DFT results

compound; case; functional; remark; result
gas-phase reaction HF + Si(OCH3)(OSiH3)3 → Si(OH)(OSiH3)3 + CH3F; "second reactant: a molecular model of a methoxy group; surface modeled: silica"; PBE0-D3(BJ)//ωB97X-D3(BJ); not checked against measurements; reaction enthalpy at 298 K -0.1 kJ/mol
gas-phase reaction TiCl3(NHtBu) → TiCl3(NH2) + Me2C=CH2; -; ωB97M(2)//PBE0-D3(BJ); not checked against measurements; reaction enthalpy at 298 K 91.0 kJ/mol
gas-phase reaction TiCp(NMe2)3 + H2 → TiH(NMe2)3 + CpH; -; r2SCAN-D4//PBE0-D3(BJ); not checked against measurements; reaction enthalpy at 298 K 145.1 kJ/mol
formation of Al(SiHCl2)(CH3)2 from AlH(CH3)2 and SiCl2 via gas-phase insertion; -; PBE0-D3(BJ)//ωB97X-D3(BJ); -; reaction enthalpy at 298 K -160.1 kJ/mol
the gas-phase ligand exchange MoBr4 + AlH3 → MoHBr3 + AlH2Br; -; PBE0-D3(BJ)//ωB97X-D3(BJ); not checked against measurements; reaction enthalpy at 298 K -41.3 kJ/mol
the gas-phase reaction cyclo[CH(SiCl3)CHCHCHCH] → Cp + SiCl3; -; r2SCAN-D4//PBE0-D3(BJ); not checked against measurements; reaction enthalpy at 298 K 285.3 kJ/mol
the gas-phase reaction MoOF4 + Si(NH2)4 → Mo(OSi(NH2)3)(NH2)F4; "second reactant: a molecular model of an amino group; surface modeled: silicon nitride"; r2SCAN-D4//ωB97X-D3(BJ); not checked against measurements; reaction enthalpy at 298 K -51.6 kJ/mol
protolytic elimination of CH4 from In(CH3)3 + HI to form In(CH3)2I in the gas phase; -; PW6B95-D3(BJ)//ωB97X-D3(BJ); -; reaction enthalpy at 298 K -191.2 kJ/mol
gas-phase reaction MoO2Br2 + Si(OCH3)(OSiH3)3 → MoO2(CH3O)Br + SiBr(OSiH3)3; "second reactant: a molecular model of a methoxy group; surface modeled: silica"; PBE0-D3(BJ)//ωB97X-D3(BJ); not checked against measurements; reaction enthalpy at 298 K 30.9 kJ/mol
gas-phase reaction WO2Br2 → WOBr2 + O; -; rev-vdW-DF2//PBE0-D3(BJ); "not checked against measurements; a ground state's spin is unsure"; reaction enthalpy at 298 K 741.0 kJ/mol
addition channel of the gas-phase CrO2Cl2 + CH3OH reaction leading to CrO(CH3O)(OH)Cl2; -; CCSD(T)//ωB97X-D3(BJ); not checked against measurements; reaction enthalpy at 298 K 54.0 kJ/mol
gas-phase reaction Ta(OtBu)5 + H2O → Ta(OH)(OtBu)4 + tBuOH; -; PBE0-D3(BJ); not checked against measurements; "reaction enthalpy at 298 K 4.9 kJ/mol; reaction entropy at 298 K and 1 bar 49 J/(mol K)"
gas-phase reaction SiCl3OC(CH3)(CHC(CH3)(O)) → CH3CCC(CH3)O + SiCl3OH; -; optB88-vdW//PBE0-D3(BJ); not checked against measurements; reaction enthalpy at 298 K 148.1 kJ/mol
gas-phase reaction Al(iPr-amd)(CH3)2 → Al(CH3)2 + iPr-amd; iPr-amd: N,N'-diisopropylacetamidinate; ωB97M(2)//PBE0-D3(BJ); not checked against measurements; reaction enthalpy at 298 K 514.2 kJ/mol
gas-phase reaction MoH2(EtCp)2 → MoH(EtCp)2 + H; -; ωB97M(2)//PBE0-D3(BJ); not checked against measurements; reaction enthalpy at 298 K 290.3 kJ/mol
the gas-phase reaction Hf(CH3O)(MeCp)2(CH3) + Si(OH)(NH2)3 → Hf(OSi(NH2)3)(MeCp)2(CH3) + CH3OH; "second reactant: a molecular model of a silanol on nitride; surface modeled: silicon nitride"; PW6B95-D3(BJ)//ωB97X-D3(BJ); not checked against measurements; reaction enthalpy at 298 K -27.8 kJ/mol